DFT results

Calculations on CsCdAs (P4/nmm, no. 129) with a fit to the RPA's screening (on r²SCAN's bands) yield an inverse screening length μ of 1.17 Å⁻¹.
With a fit to the RPA's screening (on r²SCAN's bands), we obtain for CuZn2AlTe4 (I-42m, no. 121) an inverse screening length μ of 1.17 Å⁻¹.